ωB97M-V//r2SCAN+rVV10 run on (10-14) MgCl2, reaction Mg(PMe3)2* + 2 Cl* → Mg vacancy + MgCl2(PMe3)2(g) at a top Mg atom (originally bonded to 5 Cl), 1.56 nm² cell (remark: not checked against measurements; a state may be metastable) finished: desorption energy (E_des) of the etch product = 2.77 eV
PBEsol on r2SCAN geometries run on an extra V atom in amorphous Ru50Ta50, relaxed from the largest voids, mean over sites (remark: the same calculation in r2SCAN missed its lab check; a learned potential made the glass; single hops understate the barrier to diffusion) finished: lowest single-hop migration barrier = 1.29 eV
optB88-vdW//rev-vdW-DF2 run on HCl adsorbed on Ir(111) precovered with 6.8 Cl per nm², 1.03 nm² cell (remark: the same calculation in rev-vdW-DF2 missed its lab check on clean surfaces; an adsorbed state may be short-lived; it binds differently on the clean surface) finished: adsorption energy penalty vs. the clean surface (positive = weaker binding) = -0.07 eV
ωB97M-V//ωB97X-D3(BJ) run on breakup of the free diatomic anion IrH⁻ into Ir⁻ and a neutral hydrogen atom (remark: not checked against measurements; includes a large, rough spin-orbit shift) finished: 0 K dissociation energy = 2.77 eV
optB88-vdW//rev-vdW-DF2 run on CHOH adsorbed on Ru(0001) precovered with 3.9 O per nm², 1.02 nm² cell (remark: the same calculation in rev-vdW-DF2 missed its lab check on clean surfaces; an adsorbed state may be short-lived) finished: adsorption energy penalty vs. the clean surface (positive = weaker binding) = -0.02 eV
r2SCAN+rVV10 run on anatase cell of 8 TiO2 units in which scandium replaces 1 of the titanium atoms and fluorine replaces 1 of the oxygen atoms, lowest arrangement found, stress-free, space group Cmm2 (remark: not checked against measurements) finished: O contribution to the valence band maximum = 0.95, Ti contribution to the conduction band minimum = 0.98
r2SCAN-D4//PBE0-D3(BJ) run on gas-phase reaction Mo2O4I4 → 2 MoO2I2 (remark: not checked against measurements) finished: dissociation enthalpy (T = 298 K) = 24.2 kJ mol⁻¹
RPBE on r2SCAN+rVV10 geometries run on Li/h-BN free-standing monolayer with a pentagon-heptagon grain boundary, tilt angle 21.8°, homoelemental B-B bonds (one Li atom) (remark: the same calculation in r2SCAN+rVV10 missed its lab check) finished: binding strength at the deepest site, measured from the isolated atom (positive if bound) = 0.62 eV, transition-state energy for penetration relative to the free atom = 2.02 eV, energy change from an adatom on the pristine sheet to the most stable site = -0.68 eV, energy difference between the penetration transition state and an adatom on the pristine sheet, positive if the transition state is higher = 1.96 eV
r2SCAN meta-GGA run on a-InGaZnO (In:Ga:Zn = 3:1:2), O atom (bonded to 3 In and 1 Zn; 3.71 Å from the defect) at an O vacancy (charge +2; the missing O was bonded to 3 In and 1 Zn; nearest metals Zn at 1.9 Å, In at 1.9 Å, In at 2.6 Å, In at 2.9 Å and In at 3.0 Å) (remark: not checked against measurements; a learned potential made the glass; without the cell's charged background, about 0.2 eV higher per unit of positive charge; with the core hole its sign may differ) finished: initial-state contribution to the O 1s binding energy shift from the average over O atoms in the defect-free film = 0.43 eV, initial-state contribution to the O 1s binding energy shift, referenced to the same atom with no defect present = -0.06 eV
harmonic transition-state theory on rev-vdW-DF2 run on SiCl3OC(CH3)(CHC(CH3)(O))* → SiCl2OC(CH3)(CHC(CH3)(O))* + Cl* on the Si-terminated (011) surface of MnP-type RhSi (b < a < c) (remark: this method missed its lab check on barriers) finished: log10 of the reverse rate constant in s⁻¹ at 300 °C, per site at unit coverages = -6.8, log10 γ at 300 °C, γ = reaction probability per gas-surface collision = 0.0
RPBE//r2SCAN+rVV10 run on LaCl3(10-10), reaction La(TMEDA)* + 3 Cl* → La vacancy + LaCl3(TMEDA)(g) (TMEDA = tetramethylethylenediamine) at a top La atom (originally bonded to 8 Cl), 1.96 nm² cell (remark: not checked against measurements; a state may be metastable) finished: desorption energy (E_des) of the etch product = 0.52 eV
RPBE ΔSCF on r2SCAN+rVV10 geometries run on bare TiN(100), surface N atom (bonded to 5 Ti, and to Mo of the adsorbate; level with the adsorbate-free surface's top heavy atom) beside the adsorbed product of the step MoCl5 → MoCl4* + Cl*, coverage 0.86 per nm² (remark: its lab check passed, but had no case like this; the product may have lower forms) finished: Fermi-referenced N 1s XPS binding energy calibrated to a single measured peak = 397.75 eV, E_B(N 1s) − E_B(substrate N 1s) = 0.54 eV